Ni-Cu compound NiCu2 (C2/m) by PBE => smallest interatomic separation 2.491 Å
Fe-Co-Pt compound FeCo2Pt (C2/m) by LDA => smallest interatomic separation 2.437 Å
BaSrCuO3 (C2/m) by PBE => smallest interatomic separation 1.934 Å
AlGa4As4Sb (Cm) by PBEsol => smallest interatomic separation 2.448 Å
GeSiO4 (P21/c) by PBE => smallest interatomic separation 1.775 Å
Ag-Cu-Sn compound AgCu2Sn2 (C2/m) by PBEsol => smallest interatomic separation 2.604 Å
In3GaSb4 (indium gallium antimonide) (Cm) by PBE => smallest interatomic separation 2.701 Å
AlTaO4 (C2/m) by PBE => smallest interatomic separation 1.823 Å
Pd7Ga3 (C2/m) by PBE => smallest interatomic separation 2.549 Å
Be2CdZnTe3Se (Cm) by PBEsol => smallest interatomic separation 2.223 Å
Al2In3P4Sb (Cm) by PBEsol => smallest interatomic separation 2.371 Å
Al2Ga2GeO8 (C2/m) by PBEsol => smallest interatomic separation 1.819 Å
SrLaI4 (strontium lanthanum iodide) (C2/c) by PBE => smallest interatomic separation 3.329 Å
CaMgH4 (calcium magnesium hydride) (P21/m) by PBE => smallest interatomic separation 1.907 Å
Ni-Cu compound NiCu5 (P2/m) by PBE => smallest interatomic separation 2.525 Å
CsInTe3 (cesium indium telluride) (P21/c), (010) facet, film thickness 6.6 Å by PBEsol (remark: doubtful) => smallest interatomic separation 2.763 Å
Au-Cu compound Au2Cu5 (C2/m) by PBEsol => smallest interatomic separation 2.487 Å
Si2COS (Cc) by PBEsol => smallest interatomic separation 1.639 Å
Co-Pd compound Co6Pd (C2/m) by PBE => smallest interatomic separation 2.457 Å
GaAl3As4 (Cm) by LDA => smallest interatomic separation 2.435 Å
HfTiGe2Si2 (C2) by PBE => smallest interatomic separation 2.631 Å
Ge3SSeTe (Cm) by PBE => smallest interatomic separation 2.492 Å
Ga2InP2As (Cm) by r2SCAN => smallest interatomic separation 2.359 Å
monoclinic Cr3Te4 by PBE => smallest interatomic separation 2.715 Å